DFT results

Within rev-vdW-DF2, Ru(C6H6)(chd) adsorbed on Ru(0001) precovered with 3.8 CO per nm² (1.59 nm² cell, chd: 1,3-cyclohexadiene) is found to have a minimum adsorbate–surface C–Ru distance of 2.23 Å, a longest Ru-C bond length in the adsorbate of 2.32 Å and a largest C-C bond length inside the adsorbate of 1.54 Å.